DFT results

Formula & Symmetry & Case & Method & Remark & Result \\
\hline
corundum (Al₂O₃) & - & Cl_O–Ge_Al center, charge +1, spin 1/2, about C1 symmetry, nucleus: O with 3 Al at 1.86 to 1.98 Å and 1 Ge at 1.95 Å, 1.95 Å from the atom with the most spin & DD-PBE0 on HSE06 geometries & this charge is never the stable one; the sign means little, as η is near 1 & e²qQ/h for ¹⁷O 2.61 MHz \\
anatase TiO₂ & - & Y_Ti center, charge 0, spin 1/2, about C2v symmetry, nucleus: O with 3 Ti at 1.91 to 2.00 Å, 2.67 Å from the atom with the most spin, mean of 4 alike & DD-PBE0 on HSE06 geometries & a lower, rearranged state exists; the sign means little, as η is near 1 & e²qQ/h for ¹⁷O 1.13 MHz \\
baddeleyite-type HfO₂ & - & C_O–Liᵢ center, charge 0, spin 1/2, on the O site with 4 Hf at a mean 2.20 Å, about C1 symmetry, nucleus: O with 3 Hf at 2.04 to 2.15 Å, 2.9 Å from the atom with the most spin & HSE06 & the sign means little, as η is near 1 & e²qQ/h for ¹⁷O -0.71 MHz; η 0.92 \\
cubic Y2O3 & Ia-3 & Al on Y's site next to Si on Y's site, charge 0, spin 1/2, on the Y site with 6 O at a mean 2.28 Å and the Y site with 6 O at a mean 2.28 Å, about C1 symmetry, nucleus: O with 4 Y at 2.22 to 2.30 Å, 4.18 Å from the atom with the most spin & r²SCAN on HSE06 geometries & this charge is never the stable one; the sign means little, as η is near 1 & e²qQ/h for ¹⁷O -0.81 MHz \\
HfZrO4 & Pc & N on O's site next to Si on Hf's site, polar orthorhombic phase, Hf and Zr in alternate (001) planes, charge 0, spin 1/2, on the O site with 2 Hf and 1 Zr at a mean 2.11 Å, about C1 symmetry, nucleus: O with 2 Zr at 2.01 to 2.15 Å and 1 Hf at 2.17 Å, 2.91 Å from the atom with the most spin & HSE06 & this charge is never the stable one; the sign means little, as η is near 1 & e²qQ/h for ¹⁷O 1.72 MHz; η 0.96 \\
beta-Ga2O3 & C2/m & Fe on Ga's site next to Ge on Ga's site, charge 0, spin 2, on the Ga site with 4 O at a mean 1.84 Å and the Ga site with 6 O at a mean 2.00 Å, about C1 symmetry, nucleus: O with 2 Ga at 1.79 to 1.90 Å and 1 Fe at 2.06 Å, 2.06 Å from the atom with the most spin & r²SCAN on HSE06 geometries & - & e²qQ/h for ¹⁷O -4.39 MHz; atomic spin population (Voronoi partitioning) 0.056 electrons \\
MgO & - & F_O–V_Mg center, charge +1, spin 1, about Cs symmetry, nucleus: O with 5 Mg at 2.04 to 2.08 Å, 3.04 Å from the atom with the most spin, mean of 2 alike & r²SCAN on HSE06 geometries & HSE06, which gave the structure, may spread the hole too far & e²qQ/h for ¹⁷O -1.93 MHz; atomic spin population (Voronoi partitioning) 0.157 electrons \\
monoclinic ZrO₂ & P2₁/c & Co_Zr center, charge 0, spin 5/2, about C1 symmetry, nucleus: O with 2 Zr at 2.02 to 2.03 Å and 1 Co at 2.06 Å, 2.06 Å from the atom with the most spin & r²SCAN on HSE06 geometries & - & e²qQ/h for ¹⁷O -1.70 MHz; atomic spin population (Voronoi partitioning) 0.129 electrons \\